First-principles data

- activated complex through which InF3 and Si2H6 exchange ligands in the gas phase to form InHF2 and SiH3SiH2F, on the singlet potential energy surface: ωB97X-D3(BJ) breaking indium–fluorine bond distance 2.10 Å, Mayer bond order of the breaking In–F bond 0.38, breaking silicon–hydrogen bond distance 1.72 Å, Mayer bond order of the breaking Si–H bond 0.49, forming In–H bond length 1.83 Å, Mayer bond order of the incipient In···H bond 0.46